Simulation summary

Q: What does dielectric-dependent r²SCAN hybrid on r²SCAN geometries give for substitutional Si on the Al site at the Al-core 90° Shockley partial in AlAs (space group F-43m, #216) (Burgers vector 1/6⟨112⟩, line along ⟨110⟩, glide plane (111), core structure: glide set, with the double-period reconstruction, one defect per 16.1 Å of line) (remark: the same calculation in r2SCAN missed its lab check in Si; includes the potential of a charged line, which depends on the cell)?
A: The binding energy to the dislocation in charge state +1 (positive = attractive) is 1.23 eV.

Q: What does HSE06 on r²SCAN geometries give for platinum interstitial at the extrinsic Frank partial in Si (space group Fd-3m, #227) (Burgers vector 1/3⟨111⟩, line along ⟨110⟩, fault plane (111), core structure: 5/7 ring, with every atom fourfold, one defect per 15.4 Å of line) (remark: the same calculation in r2SCAN missed its lab check)?
A: The dislocation binding energy for a Fermi level 0.19 eV above the valence band maximum, positive if attractive is 1.87 eV and the dislocation binding energy for a Fermi level 0.8 eV above the valence band maximum, positive if attractive is 1.87 eV.